r²SCAN + SOC run on tetragonal YV2Ir2 (space group I4/mmm) finished: magnetic anisotropy constant = -1.90 MJ/m³, magnetic anisotropy energy = -0.53 meV per magnetic atom
r²SCAN+rVV10 with HSE06 band edges run on Bi2Se3 on WSe2 (remark: unreliable, as it has next to no gap) finished: electron barrier from the lower sheet into the upper = -1.918 eV
r²SCAN run on tetragonal SrIr2Sn2 (space group I4/mmm), 193Ir Mössbauer spectrum finished: quadrupole splitting (Ir) = -0.93 mm/s, field gradient Vzz (Ir) = -6.06 ×10²¹ V/m², field gradient's asymmetry (Ir) = 0.00
r²SCAN run on Sr2IrZn3Ga4 (space group P-4m2) finished: field gradient Vzz (Ir) = -7.23 ×10²¹ V/m², field gradient's asymmetry (Ir) = 0.00